First-principles data

## (001)-oriented Hf6MnZn5 surface (Immm), 6.8 Å film
HSE06 results
work function Φ: 4.51 eV

## MgLa2Co2 (Immm), (010) surface, 11.4 Å film
rMS-RPBEl results
work function Φ: 3.12 eV

## (110)-oriented TaRh2Al surface (P4/mmm), 10.2 Å film
LDA results
work function Φ: 4.70 eV

## (110)-oriented Mg2Y3Au2AgIn surface (Amm2), 3.8 Å film
r²SCAN+D3(BJ)-ATM+SOC results
work function Φ: 3.25 eV

## (110)-oriented La2H5 surface (I41/amd), 7.8 Å film
r2SCAN results
work function Φ: 1.66 eV

## LaRhCuZn (R3m), (11-20) surface, 4.3 Å film
r²SCAN+SOC results
work function Φ: 3.81 eV

## (100)-oriented Mn2Zr2CGe2 surface (I4/mmm), 9.5 Å film
HSE03 results
work function Φ: 4.00 eV

## Mg2PdSn2, (101)-oriented slab, about 9 Å thick (on the ordered crystal's own axes)
HSE06 results
work function Φ: 3.77 eV

## TaMoSi, (010)-oriented slab, about 12 Å thick ({100} on the underlying tetragonal axes), with Ti for the outermost Ta
r2SCAN results
remark: doubtful
work function Φ: 3.90 eV

## MgTaRu2 (Fm-3m), (110) surface, 8.8 Å film
PBEsol results
work function Φ: 4.50 eV

## Pd3Cu, (0001)-oriented slab, about 9 Å thick
PBEsol results
work function Φ: 5.23 eV

## Ir5Rh4 (I4/mmm), (100) surface, 4.0 Å film
PBEsol results
work function Φ: 4.69 eV

## (100)-oriented Mg5La6Ag surface (Cmmm), 8.2 Å film
r²SCAN+SOC results
work function Φ: 3.21 eV

## (311)-oriented USi3 surface (Pm-3m), 12.0 Å film
r2SCAN results
work function Φ: 3.99 eV

## Zr2NiZn3, (10-10)-oriented slab, about 9 Å thick (on the ordered crystal's own axes), with Ag for the outermost Zn
BEEF-vdW results
remark: doubtful
work function Φ: 3.95 eV

## CrB, (100) film, about 9 Å thick, with Ta for the outermost Cr
PBEsol results
work function Φ: 4.73 eV

## (110)-oriented TaIrZn2 surface (F-43m), 6.5 Å film
HISS results
remark: doubtful
work function Φ: 4.70 eV

## Pd2Te (I4/mmm), (001) surface, 16.5 Å film
rev-vdW-DF2 results
work function Φ: 4.51 eV

## (110)-oriented TiNb2Mo3 surface (P4/mmm), 6.7 Å film
r2SCAN results
work function Φ: 4.66 eV

## NiAgCu2 (I4/mmm), (100) surface, 5.6 Å film
WC results
work function Φ: 4.60 eV

## Ag2TcBr6, Mg substituting for Ag in a sheet, 1 in 8
PBEsol results
work function Φ: 5.58 eV

## TaPtS2Se2 (Cm), sheet, 1 layer
HSE06+D3(BJ) results
remark: doubtful
work function Φ: 4.71 eV

## (100)-oriented Pt4Cu3 surface (I4/mmm), 5.4 Å film
HISS results
work function Φ: 5.38 eV

## (110)-oriented FePt5Zn4 surface (P4/mmm), 7.9 Å film
HSE06 results
work function Φ: 4.67 eV